Calculated properties

Compound & Symmetry & Method & Elongation of the equilibrium shape & Flatness of the equilibrium shape & Mean surface energy of the equilibrium shape [J/m²] & Formation energy of a 5 nm particle [eV per atom] & Sphericity of the equilibrium shape \\
\hline
Ca3Tl5 & Cmcm & r2SCAN+rVV10 & 1.03 & 1.023 & 0.71 & -0.264 & 0.94 \\